DFT results

formula, space group, functional, result
Hf2AuIn, "P4/mmm, tetragonal", r²SCAN, optical reflectivity R at 450 nm 44 %; optical reflectivity R at 550 nm 44 %; optical reflectivity R at 633 nm 54 %; optical reflectivity R at 650 nm 56 %
Ba2PaZrO6, "P4/mmm, tetragonal", r²SCAN, avg. Bader vol. (Ba) 24.3 Å3; avg. Bader vol. (Pa) 16.2 Å3; avg. Bader vol. (Zr) 10.4 Å3; avg. Bader vol. (O) 14.9 Å3
calcium metavanadate, "C2/m, monoclinic", r2SCAN shifted to the HSE06 gap, long-wavelength limit of the optical refractive index n_∞ 2.19; ε_inf 4.79; real refractive index (589 nm) 2.28; optical anisotropy Δn in the long-wavelength limit 0.210; birefringence Δn at 589 nm 0.242; Abbe value 18
Ti4Nb2Ga3C3, C2/c, r²SCAN, intraband plasma frequency 2.70 eV; RMS Fermi velocity 3.15 ×10⁵ m/s; bulk resistivity × electron mean free path 24.1 ×10⁻¹⁶ Ω m²; smallest principal plasma frequency 2.49 eV; max. plasma freq. 2.81 eV; ρ × λ (best axis) 22.8 ×10⁻¹⁶ Ω m²
Y2Ni4Ga3, Cmce, r²SCAN, n(Y 4d) per atom summed over filled states 2.2; band center ε_4d − E_F of occupied Y states -2.66 eV; n(Ni 3d) per atom summed over filled states 8.9; band center ε_3d − E_F of occupied Ni states -2.00 eV; n(Ga 4s) per atom summed over filled states 1.2; band center ε_4s − E_F of occupied Ga states -7.07 eV
Mg6PtAg5, "Cmmm, orthorhombic", r²SCAN, bare Drude plasma energy 7.44 eV; smallest principal Drude plasma energy ħω_p 7.25 eV; lowest plasmon frequency 8.08 eV; −ε′/ε″ (633 nm) 1.1; solar absorptivity of the opaque material 18 %; luminous transmittance of a 10 nm thick film 27 %
Cs2In4O7, "P-31m, trigonal", r²SCAN, volume per atom 16.3 Å3/atom
Th2Fe17, "R-3m, rhombohedral", r²SCAN, smallest iron–iron separation d_min 2.39 angstrom; first-neighbor distance r(Th–Fe) 3.05 angstrom